Calculated properties

According to r2SCAN (on a learned potential's structures, which DFT didn't relax again where its forces were small, with any size correction from that potential's own relaxations), ordered ZrCuGe0.5Si0.5 (I4mm) (ion: Cu, by: vacancy, directions: 1) has a migration energy for vacancy-mediated Cu diffusion along the most favorable pathway of 1.15 eV.